First-principles data

According to r2SCAN+rVV10, Pb(111) bonded to Ta-terminated tungsten carbide-structured TaN(10−12) has a work of separation of 2.28 J m-2, a work of adhesion W_ad (at most 2γ_metal) of 0.93 J m-2, a wetting angle of 0 ° and an interlayer distance at the interface of 2.21 Å. At the r2SCAN+rVV10 with HSE06 band edges level, a film of MnBi(10-10) [P63/mmc] on CrN(100) [Fm-3m] (remark: this method failed a lab check: a barrier's change between two metals on one substrate) shows a Schottky barrier height for electrons of 0.65 eV and a Schottky barrier height for holes of 0.97 eV. According to r2SCAN+rVV10, P21/c Sr2B2O5(001) on P-4m2 CdZnTe2(100) [zincblende (110)] has a work of separation of 0.42 J m-2, a shortest distance across the interface of 2.29 Å and an interface dipole of -1.22 eV. At the r2SCAN level, NiPt on amorphous SiO2 (remark: a learned potential made the glass) shows an effective work function of 4.743 eV, an electrode work function (WF) after interface cleavage of 4.973 eV and a W_sep (unrelaxed) of 0.541 J m-2. At the HSE06 with spin–orbit coupling level, the junction between GaAsSb (Sb fraction 0.9375) and Al0.1875Ga0.8125As0.25Sb0.75 grown on GaAs0.125Sb0.875(001) shows a barrier height for electrons going from GaAs0.0625Sb0.9375 to Al0.1875Ga0.8125As0.25Sb0.75 of -0.072 eV, a barrier height for holes going from GaAs0.0625Sb0.9375 to Al0.1875Ga0.8125As0.25Sb0.75 of 0.170 eV, a computed bandgap of GaAs0.0625Sb0.9375 of 0.583 eV and a computed bandgap of Al0.1875Ga0.8125As0.25Sb0.75 of 0.680 eV. According to r2SCAN with HSE06 band edges, largely disordered AlZn on amorphous HfO2 with 4.5 O/nm² between them (remark: a learned potential made the glass; doubtful) has a Schottky barrier height for holes of 4.265 eV. At the HSE06 with spin–orbit coupling level, the junction between In0.4375Al0.5625P0.5Sb0.5 and InAlAs (In fraction 0.5625) grown on InP(001) shows a barrier height for electrons going from In0.4375Al0.5625P0.5Sb0.5 to In0.5625Al0.4375As of -0.561 eV, a barrier height for holes going from In0.4375Al0.5625P0.5Sb0.5 to In0.5625Al0.4375As of 0.360 eV, a computed bandgap of In0.4375Al0.5625P0.5Sb0.5 of 1.494 eV and a computed bandgap of In0.5625Al0.4375As of 1.293 eV. According to r2SCAN, the amorphous HfSiO4/crystalline W3AlC4 interface, interfacial oxygen 2 nm⁻² (remark: a learned potential made the glass; this method failed its lab check) has an effective work function of 4.963 eV.